crystal  symmetry  case  functional  result
Zr3Nb2Cr3N8  Pm  -  r2SCAN meta-GGA  net magnetic moment μ 0.43 μB per atom
AuGaTe2  P4/nmm  ε_biax = -1.5% in the (001) plane  DFT (PBE)  unit-cell edge length a 4.075 Å; lattice constant c 11.72 Å; theoretical density 8.904 g/cc; average nearest-neighbor distance ⟨dNN⟩ 2.882 Å; shortest Ga–X distance (X in the first shell) 2.882 Å; distance from Ga to its farthest first-shell neighbor 2.894 Å
Ni3AlBi  P-6m2  -  DFT (PBE)  theoretical density 8.803 g/cc; average nearest-neighbor distance ⟨dNN⟩ 2.429 Å; unit-cell edge length a 4.250 Å; lattice constant c 4.970 Å; avg. NN distance at the Al site (8 neighbors) 2.666 Å
AuBiH4  Cmmm  -  optB88-vdW  DOS within ~0.2 eV of EF 0.223 states/eV per atom